compound	symmetry	system	functional	remark	result
6R-tantalum(IV) sulfide	-	V_{S}⁰ (site 3 of 4), 24-site supercell	r2SCAN	-	mean density of states in a window of roughly ±0.4 eV centred on EF 0.508 states/eV per atom
ZrMoN2	P-6m2	-	PBE	-	mean density of states in a window of roughly ±0.4 eV centred on EF 0.420 states/eV per atom
RhNiAs	P4/nmm	neutral H interstitial, 24-atom cell	PBEsol	-	mean density of states in a window of roughly ±0.4 eV centred on EF 0.265 states/eV per atom
HfZrTi2N2	Cmmm	V_{Zr}⁰, 24-site supercell	PBEsol	-	mean density of states in a window of roughly ±0.4 eV centred on EF 0.606 states/eV per atom
Al6As	R-3m	-	PBE	doubtful: the average over energy may be far from the value at the Fermi level itself, and can even change the other way	mean density of states in a window of roughly ±0.4 eV centred on EF 0.360 states/eV per atom
1T-tantalum diselenide	P-3m1	-	LDA	-	mean density of states in a window of roughly ±0.4 eV centred on EF 0.476 states/eV per atom
Nb2CN	Imm2	-	LDA (VWN)	-	mean density of states in a window of roughly ±0.4 eV centred on EF 0.500 states/eV per atom
Ti2GaAs3	P-6m2	Ti_{Ga}⁰, 24-site supercell	PBE	-	mean density of states in a window of roughly ±0.4 eV centred on EF 0.706 states/eV per atom
VHf2NbC4	Pmmm	-	vdW-DF-cx	-	mean density of states in a window of roughly ±0.4 eV centred on EF 0.390 states/eV per atom
Hg2STe	R3m	-	PBE+D3(BJ)	-	mean density of states in a window of roughly ±0.4 eV centred on EF 0.078 states/eV per atom
Nb2W2S5Te3	Cm	-	PBE+D3(BJ)	doubtful	mean density of states in a window of roughly ±0.4 eV centred on EF 0.469 states/eV per atom
Au2PbP2	Cmcm	V_{P}⁰, 30-site supercell	rev-vdW-DF2	-	mean density of states in a window of roughly ±0.4 eV centred on EF 0.309 states/eV per atom
FeCo2Ni2Pd3	Pm	-	PBE	-	mean density of states in a window of roughly ±0.4 eV centred on EF 1.076 states/eV per atom; DOS spin polarization near EF -64.29 %; maximum spin magnetic moment on a single atom 2.926 μB
ScTaGe2Te2	P4mm	Te_{i}⁰, 24-site supercell	PBEsol	-	mean density of states in a window of roughly ±0.4 eV centred on EF 0.399 states/eV per atom
OsFeSb3As	Pm	P_{Sb} (next to 2 Fe, 1 Os and 3 Sb), x_P = 16.7%	LDA	-	mean density of states in a window of roughly ±0.4 eV centred on EF 0.443 states/eV per atom
Ge4Si3C	P3m1	-	optB86b-vdW	-	mean density of states in a window of roughly ±0.4 eV centred on EF 0.104 states/eV per atom